Calculated properties

BaHfTa2O8 (P-3m1) / r²SCAN / Debye temperature ΘD from the average sound velocity: 257.8 K
In3Sc2N5 (C2/m), +2% uniaxial strain along [001] / r²SCAN / orientationally averaged effective hole mass (harmonic average): 0.469 m₀ / E_strain: 5.033 meV per atom / uniaxial stress (tension positive): 6.897 GPa
GeMg₂O₆Sn₃ (Cm), lattice parameters set to Mg₂CdSn₃O₆ values / r²SCAN / theoretical min. direct gap: 1.537 eV
ZrIr6Al (P4/mmm), +1% uniaxial strain along [001] / GGA-PBEsol / density of electronic states g(E) within roughly 0.2 eV on either side of the Fermi level: 0.862 states/eV per atom / E_strain: 1.114 meV per atom / uniaxial stress (tension positive): 2.095 GPa
Be₂MgS₅Zn₂ (R3m), -3% equibiaxial strain in (101̄0) / GGA-PBEsol / theoretical min. direct gap: 2.809 eV
MnO₈Re₂ (P3̄m1) / OFR2 (remark: not the ground state) / highest spin magnetic moment among all atomic sites: 4.394 Bohr magnetons
AgAlSiTe₄ (I4̄) / DFT-LDA (remark: doubtful) / orientationally averaged effective hole mass (harmonic average): 0.288 m₀
CuF₆Mo (R3̄) / PET-OMat-S (machine-learned potential) / atomic volume: 13.9 Å³/atom